Calculated properties

compound; space group; case; method; remark; result; measured
orthorhombic SiO2; Ama2, orthorhombic; -; HSE; -; calculated band gap 7.56 eV; SiO2 (quartz, P3121): band gap 9.0 eV (approximate)
NaAgHgGeSSe3; P1; -1% biaxial strain in the (010) plane; GGA-PBEsol; -; lowest optical phonon at the zone centre (negative if imaginary) 25.66 cm⁻¹; -
beta-ZrSi; Cmcm, orthorhombic; -; r²SCAN; -; resistivity at 300 K 13.2 μΩ cm; ZrSi (B27, Pnma): resistivity 49.4 μΩ cm
trigonal AuSnAs; P3m1, trigonal; -; GGA-PBEsol; -; elastic Debye temperature 187.7 K; -
tetragonal Mg3SnS4; P4/mmm, tetragonal; -; DFT-LDA; -; formation energy -1.37 eV per atom; -
tetragonal NbCuZn2; P4/mmm, tetragonal; -; GGA-PBEsol; -; resistivity at 300 K 9.2 μΩ cm; -
Be5Co; F-43m; -; r²SCAN; -; "electron-phonon coupling constant λ 0.424; electrons' mean free path at 300 K 5.957 nm"; -
orthorhombic LiAlH2; Cmcm, orthorhombic; -; PET-OMat-S (machine-learned potential); doubtful: it relaxed to a cell whose proportions differ from the given one's by over 8%; volume 13.3 Å³ per atom; -
monoclinic ordered Mg0.25Cd0.75Te0.5S0.25Se0.25; Pm, monoclinic; -; DFT-LDA; -; calculated band gap 1.02 eV; -
orthorhombic CuGaSeTe; I2_12_12_1, orthorhombic; under biaxial strain of +2.4% in the (100) plane; PET-OMat-S+D3(BJ) (machine-learned potential); -; volume 24.7 Å³ per atom; -
orthorhombic Ta2NbCN2; Imm2, orthorhombic; -; r²SCAN; -; density of states within about 0.4 eV of the Fermi level 0.226 states/eV per atom; -
tetragonal PtCu; P4/nmm, tetragonal; -; GGA-PBEsol; -; lowest optical phonon at the zone centre (negative if imaginary) 92.25 cm⁻¹; -